Li3PtGe2 (P-3m1) was studied in DFT-r2SCAN, where its ΔE vs. competing phases equals 39 meV/atom and its density of states at the Fermi level equals 0.18 per eV per atom.

PtHgO₂ (C2/m, no. 12) was studied in r2SCAN+rVV10, where its formation energy from the elements equals -0.41 eV per atom.

PdH (R3m, no. 160) (spin-orbit: if heavy) was studied in isotropic Eliashberg theory in r2SCAN, where its Tc (isotropic Migdal–Eliashberg) equals 1.8 K. When PdH (Fm-3m) is measured, the superconducting temperature is 9 K (approximate, H/Pd about 1).

Tl₂SeO₃ (P3̄m1, no. 164) was studied in HSE06, on the structure from r2SCAN+rVV10, where its high-frequency dielectric constant (HSE06) equals 4.25.

Within DFT-HSE06, CuLiAsP₃ (Pc, no. 7) is found to have a calculated Eg of 1.30 eV.

LaAuAl3 (I4mm) was studied in DFT-r2SCAN, where its ρ equals 6.64 g/cc, its ΔE vs. competing phases equals -49 meV/atom, its cohesion energy equals 4.35 eV per atom and its density of states at the Fermi level equals 0.24 per eV per atom.

Within Boltzmann equation in r2SCAN+U, Sr₆YFeB₆O₁₈ (R3̄, no. 148) is found to have a wave-like tunneling fraction of the lattice thermal conductivity at 300 K from the Boltzmann transport equation with r2SCAN+U of 21.68 % and a mean phonon Γ/ω at 300 K (r2SCAN+U BTE) of 2.76 %.

Within DFT-r2SCAN, TiSi2O6 (C2) is found to have a low-frequency dielectric constant of 5.4.

A (100) slab of sulvanite-type VCu₃Te₄ (P4̄3m, no. 215) was studied in r2SCAN+rVV10, where its surface formation energy equals 0.58 J m-2.

Within r2SCAN+rVV10, ScSe₂S (Cmcm, no. 63) is found to have a ρ of 4.86 g/cc, a ΔE vs. competing phases of 95 meV/atom, a cohesion energy of 4.41 eV per atom and a density of states at the Fermi level of 0.14 per eV per atom.

Within r2SCAN+U, MnBiPbO₄ (P2₁, no. 4) is found to have a mean atomic volume of 16.1 Å³/atom.

In₅CuTe₈ (I4̄m2, no. 119) (temperature: 600, bands: hse06, carriers: holes, doping: 19) was studied in perturbation theory (r2SCAN), where its electronic dielectric constant supplied to AMSET equals 9.9.